PET-OMat-S (machine-learned potential) run on B2NP (space group P3m1), -1.5% biaxial strain in the (0001) plane finished: energy relative to the unstrained cell = 5.792 meV/atom, mean in-plane stress, positive in tension = -7.197 GPa
Stillinger-Weber (force field) run on sphalerite-type cadmium telluride, +3% uniaxial strain along [001], other dimensions held finished: energy relative to the unstrained cell = 4.192 meV/atom, uniaxial stress, positive in tension = 1.284 GPa